## O vacancy near the interface of the (001) face of monoclinic HfO$_2$ on amorphous SiO$_2$, z = 1.5 Å into m-HfO$_2$, with z = 0 at interface 1
HISS results
remark: one site in one model; shallow levels aren't counted; the defect moves or rebonds away from this site; its rebonding leaves an atom further out short of a bond
charge state of lowest formation energy, Fermi level at the CBM of monoclinic HfO$_2$: -2 e